Simulation summary

[RPBE//rev-vdW-DF2] reaction MoO2I2(g) + 3/2 N2H4(g) → Mo(s) + 3/2 N2(g) + 2 H2O(g) + 2 HI(g) (remark: this method missed its lab check, putting depositions too far uphill): electronic energy of reaction = 0.22 eV, reaction free energy at 200 °C with each gas at 1 bar = -2.12 eV, reaction free energy at 300 °C with each gas at 1 bar = -2.53 eV, reaction free energy at 400 °C with each gas at 1 bar = -2.93 eV
[optB88-vdW//rev-vdW-DF2] the reaction Ru(tmm)(CO)3(g) + 11/3 O3(g) → Ru(s) + 4 CO2(g) + 3 CO(g) + 3 H2O(g), tmm: trimethylenemethane (remark: this method missed its lab check, putting depositions too far uphill): electronic energy of reaction = -25.79 eV, reaction free energy at 200 °C with each gas at 1 bar = -29.37 eV, reaction free energy at 300 °C with each gas at 1 bar = -30.12 eV, reaction free energy at 400 °C with each gas at 1 bar = -30.86 eV